Task: estimate the DFT-r2SCAN result for ZrHfSi2O8 [Imm2].
Answer: volume per atom 10.2 Å^3/atom